crystal & symmetry & case & method & remark & result & lab value \\
\hline
CaMnRhP2 & I-4m2 & +0.5% uniaxial strain along [100] & LDA & - & calculated bandgap 0.00 eV & - \\
NiPd & No. 166 & - & r²SCAN & without LO-TO splitting & highest-frequency Γ mode without LO–TO splitting 274 cm-1 & - \\
Ba₃Y₄O₉ & No. 146 & - & PBEsol & - & formation energy -3.28 eV atom⁻¹ & - \\
Zr₃Bi₂ & No. 166 & - & HSE06 & - & V/N 25.6 Å^3/atom & - \\
TaHf2W3 & P4/mmm & on the lattice of TaNb2W3 & PBEsol & without LO-TO splitting & highest-frequency Γ mode without LO–TO splitting 191 cm-1 & - \\
SrCd₂TeO₆ & No. 148 & - & HSE06 & - & me* 0.31 m_e & - \\
GaAl₃P₃Sb & No. 156 & - & HSE06 & - & calculated bandgap 0.58 eV & - \\
Y4GaN5 & Immm & on the lattice of Sc4GaN5 & SevenNet-0 (machine-learned potential) & - & lowest optical phonon frequency at Γ (imaginary shown as negative) 122.4 cm-1 & - \\
ScCa₂BiO₆ & No. 146 & - & mBEEF & doubtful & directionally averaged hole effective mass (harmonic mean) 3.043 m_e & - \\
BaAu2GaGe & I-4m2 & -2.25% biaxial strain in the (110) plane & r²SCAN & - & DOS within ~0.2 eV of EF 0.429 states/eV per atom; elastic strain energy 4.791 meV per atom; mean biaxial stress (tension positive) -1.480 GPa & - \\
Mg₂Y₃Sn & No. 164 & - & PBEsol & - & DOS within ~0.2 eV of EF 0.741 states/eV per atom; arithmetic mean of the Voigt and Reuss shear moduli 28.36 GPa; Young's modulus (Voigt–Reuss–Hill average) 72.36 GPa; c11 110.7 GPa; c12 33.97 GPa; c13 18.32 GPa & - \\
Au₂In₅Sn₃ & No. 1 & - & PBEsol & - & arithmetic mean of the Voigt and Reuss shear moduli 15.47 GPa; Young's modulus (Voigt–Reuss–Hill average) 42.71 GPa; highest zone-center phonon frequency of the computed cell 144.4 cm-1; Poisson's ratio from the Hill-averaged bulk and shear moduli 0.381; longitudinal acoustic velocity (polycrystalline average) 2.976 km s⁻¹; transverse sound velocity vt of the polycrystalline aggregate 1.307 km s⁻¹ & - \\
TiRh2Al & Fm-3m & - & PBEsol & without LO-TO splitting & highest-frequency Γ mode without LO–TO splitting 308 cm-1 & - \\
CaCo3B2 & P6/mmm & - & LDA & - & formation energy -0.41 eV atom⁻¹ & - \\
Hg₄Se₃Te & No. 25 & - & Stillinger-Weber (force field) & without LO-TO splitting & highest-frequency Γ mode without LO–TO splitting 213 cm-1 & - \\
KMgPCl₆ & No. 149 & +1.2% biaxial strain in the (10-10) plane & r²SCAN & without LO-TO splitting & highest-frequency Γ mode without LO–TO splitting 366 cm-1 & - \\
Al₅As₂Sb₃ & No. 44 & - & rev-vdW-DF2 & - & calculated bandgap 0.81 eV & - \\
CsVI6 & C2/m & - & PBEsol & - & lowest optical phonon frequency at Γ (imaginary shown as negative) 23.35 cm-1 & - \\
Sr2Y & R-3m & - & OFR2 & doubtful: it includes the strain energy of another functional's geometry & formation energy 0.21 eV atom⁻¹ & - \\
NaLiIn2Se4 & I-4 & - & r²SCAN & - & V/N 28.6 Å^3/atom & - \\
Rb₂SrMgBi₂ & No. 115 & on the lattice of Cs2SrMgBi2 & MS-B86bl & - & calculated bandgap 0.50 eV & - \\
InAl₃P₂Sb₂ & No. 8 & -1% biaxial strain in the (001) plane & r2SCAN+SOC & - & elastic strain energy 1.931 meV per atom; mean biaxial stress (tension positive) -1.208 GPa & - \\
CaPb₂SnTe₄ & No. 123 & on the lattice of SrPb2SnTe4 & GW (G0W0 from r2SCAN) & - & calculated lowest direct band-gap energy E_dir 0.938 eV & - \\
HfZr2Pt3Zn3 & Amm2 & - & HSE06 & - & DOS within ~0.4 eV of EF 0.503 states/eV per atom; highest zone-center phonon frequency of the computed cell 212.9 cm-1; mixing energy relative to ZrPtZn and HfPtZn in the P6̄2m structure -0.210 meV per atom & - \\
rock-salt ZnO & Fm-3m & - & GW (G0W0 from HSE06) & - & calculated lowest direct band-gap energy E_dir 4.375 eV & ZnO (P63mc): band gap = 3.2 eV (300 K) \\
cobalt diboride & No. 194 & - & HSE06 & without LO-TO splitting & highest-frequency Γ mode without LO–TO splitting 704 cm-1 & - \\
cobalt mononitride & No. 216 & - & r2SCAN+rVV10 & - & DOS within ~0.2 eV of EF 0.715 states/eV per atom; average Fermi velocity 5.028 10⁵ m/s & - \\
Pb₃Ge₂Sn & No. 44 & - & HISS & - & V/N 33.1 Å^3/atom & - \\
Zn₂SnSe₄ & No. 121 & - & PBEsol & - & V/N 24.9 Å^3/atom & - \\
VPd & No. 51 & - & rMS-RPBEl & - & DOS within ~0.2 eV of EF 1.218 states/eV per atom; average Fermi velocity 2.829 10⁵ m/s & - \\
MgScGa₂ & No. 123 & - & MACE-MPA-0 (machine-learned potential) & - & c44 55.24 GPa; Poisson's ratio from the Hill-averaged bulk and shear moduli 0.234; longitudinal acoustic velocity (polycrystalline average) 5.231 km s⁻¹; transverse sound velocity vt of the polycrystalline aggregate 3.083 km s⁻¹; θD from the mean sound velocity 384.5 K & - \\
K₂MoOBr₅ & No. 107 & - & MACE-MPA-0 (machine-learned potential) & doubtful: it relaxed to a cell whose proportions differ from the given one's by over 8% & lowest optical phonon frequency at Γ (imaginary shown as negative) -38.05 cm-1 & - \\